With LDA + Landauer transport, we obtain for the fcc Rh Σ9 (221)[11̄0] symmetrical tilt grain boundary containing Mn (substitutional (Rh replaced), solute loading 4.62 atoms per nm²) (remark: the same calculation in r2SCAN missed its lab check on pure metals' clean boundaries; what a magnetic solute adds depends strongly on the functional; may not be converged) a specific resistance of one spin channel alone (spin up) of 0.848 fΩ m² and a specific resistance of one spin channel alone (spin down) of 1.24 fΩ m². Calculations on substitutional Co on the Ru site at the Σ5(210)[001] symmetric tilt grain boundary of CsCl-type RuAl (with 2.51 solute atoms per square nanometre) with PBEsol + Landauer transport (remark: the same calculation in r2SCAN missed its lab check on pure metals' clean boundaries; the functionals differ widely on the added resistance; what a magnetic solute adds depends strongly on the functional; may not be converged; its magnetic state is unsure) yield a specific resistance of one spin channel alone (spin up) of 3.78 fΩ m² and a specific resistance of one spin channel alone (spin down) of 3.81 fΩ m².